[r²SCAN] Ni2P3Si (P21): K0 = 146 GPa
[r²SCAN] MgZnSnIrSbO8 (P21): K0 = 134 GPa
[PBEsol] GeHf2N4 (Fd-3m): K0 = 221 GPa
[r²SCAN] Zr3Co4Ge2Si2 (Immm): K0 = 162 GPa
[r2SCAN+rVV10] BiGe3Th4 (R-3m): K0 = 89 GPa
[r²SCAN] Ge5S4Se (C2/m): K0 = 54 GPa
[r²SCAN] KP3Pa2 (P-3m1): K0 = 63 GPa
[r²SCAN] Al2InTa (I4/mmm): K0 = 131 GPa
[r²SCAN] ruthenium dioxide (RuO2) (Pbcn): K0 = 251 GPa; vs lab value: RuO2 (P42/mnm): bulk modulus = 270 GPa
[r²SCAN] Br4InSn (C2/m): K0 = 9 GPa
[r²SCAN] Ru2TiZn2 (I4/mmm): K0 = 178 GPa
[r²SCAN] O4PbRe (Cmcm): K0 = 120 GPa